First-principles data

formula  space group  method  result
ThCuIn  F-43m  r2SCAN  nearest neighbours (Cu–In) 2.88 Å; nearest neighbours (Th–Cu) 2.88 Å
YBiSe  P4/nmm  r2SCAN+rVV10  nearest neighbours (Y–Se) 2.87 Å; nearest neighbours (Bi–Bi) 3.00 Å
LaNiRhIn  Pmma  r2SCAN  nearest neighbours (Ni–In) 2.60 Å; nearest neighbours (Ni–Rh) 2.64 Å; nearest neighbours (La–Ni) 2.74 Å
Sc4Pd2CuGa  R-3m  r2SCAN  nearest neighbours (Sc–Cu) 2.79 Å; nearest neighbours (Sc–Pd) 2.81 Å; nearest neighbours (Sc–Ga) 2.88 Å
HfTi2Ni4As4  Pm  r2SCAN  nearest neighbours (Ni–As) 2.34 Å; nearest neighbours (Ti–As) 2.49 Å; nearest neighbours (Hf–As) 2.68 Å
CrMnCoGe  F-43m  r2SCAN  nearest neighbours (Cr–Ge) 2.54 Å; nearest neighbours (Cr–Mn) 2.54 Å; nearest neighbours (Mn–Co) 2.54 Å
Ti2VSn  P4/mmm  r2SCAN  nearest neighbours (Ti–Ti) 2.70 Å; nearest neighbours (Ti–V) 2.76 Å; nearest neighbours (Ti–Sn) 2.91 Å
Li8Mn2Fe2O11  P1  r2SCAN+U  nearest neighbours (Mn–O) 1.78 Å; nearest neighbours (Li–O) 1.88 Å; nearest neighbours (Fe–O) 1.90 Å
LaZr9O20  P1  r2SCAN  nearest neighbours (Zr–O) 2.03 Å; nearest neighbours (La–O) 2.33 Å
lutetium oxide chloride  R-3m  r2SCAN+rVV10  nearest neighbours (Lu–O) 2.20 Å; nearest neighbours (Lu–Cl) 2.73 Å
Sr4P2O  Cmce  r2SCAN+rVV10  nearest neighbours (Sr–O) 2.41 Å; nearest neighbours (Sr–P) 3.03 Å
Na6Br5Cl  C2/m  r2SCAN+rVV10  nearest neighbours (Na–Cl) 2.85 Å; nearest neighbours (Na–Br) 2.91 Å